Calculated properties

- Ba3Ir2O9 (R-3c, no. 167): r2SCAN meta-GGA magnetic moment 0.00 μB per atom
- Sr2AgIn3Al4 (P-4m2, no. 115): r2SCAN meta-GGA reflectance (450 nm) 60 %, reflectance (550 nm) 58 %, reflectance (633 nm) 58 %, reflectance (650 nm) 58 %
- Pd7AgAs2 (I4/mmm, no. 139): r2SCAN meta-GGA electrons per atom (filled shells, As 4p) 3.4, band centre from the Fermi level (filled shells, As 4p) -5.15 eV
- Na3PmCl6 (R3, no. 146): HSE06 hybrid DFT (remark: 4f levels left out) calculated least direct gap 6.61 eV
- Ba2AlIrO6 (Fm-3m, no. 225): r2SCAN meta-GGA Curie temperature 134 K, mean field temperature 218 K, Curie Weiss temperature 218 K, magnon bandwidth 114 meV
- AuZnAl (Fddd, no. 70): r2SCAN meta-GGA unscreened plasma energy of free electrons 7.05 eV, least unscreened plasma energy over polarisations 6.57 eV, lowest plasmon 8.84 eV, plasmonic quality −ε1/ε2 at 633 nm 3.1, sunlight absorbed by an opaque piece 18 %, daylight through a 10 nm film 43 %
- TaFeB3 (Cmcm, no. 63): r2SCAN meta-GGA elastic constant (C44) 204 GPa, elastic constant (C55) 242 GPa, elastic constant (C66) 206 GPa
- Ir8Pd (I4/mmm, no. 139): r2SCAN meta-GGA plasma frequency 6.67 eV, rms Fermi velocity 5.04 ×10⁵ m/s, resistivity times mean free path 5.96 ×10⁻¹⁶ Ω m², lowest plasma frequency 6.59 eV, highest plasma frequency 6.83 eV, resistivity times mean free path along best axis 5.61 ×10⁻¹⁶ Ω m²
- Rb2TiI4Cl2 (C2/m, no. 12): r2SCAN+rVV10 volume 35.0 Å³ per atom
- Rb2Cu3PuF12 (P-1): r2SCAN+U energy above hull 62 meV/atom, density 4.56 g/cm³
- ScZr3C2 (P-3m1, no. 164): r2SCAN meta-GGA volume 17.6 Å³ per atom
- Tl3OBr (P63/mmc, no. 194): r2SCAN+rVV10 distance to the next valence band 0.42 eV